Computed values

At the HSE06 ΔSCF on r2SCAN+rVV10 geometries level, a C atom (bonded to N and 2 C; C-N 1.38 Å, C-C 1.40 Å) of intact adsorbed benzotriazole on amorphous SiO2 after drying, with 1.4 free OH/nm² and exposed, strained Si centers (coverage 0.69 per nm²) (remark: not checked against measurements; one small patch, and a learned potential made the glass; the surface is metastable, as it has a lower form) shows a core-level C 1s binding-energy shift (relative to C bonded to N and 2 C in gaseous benzotriazole, 1.38, 1.40 and 1.41 Å from its heavy neighbours) of 1.57 eV.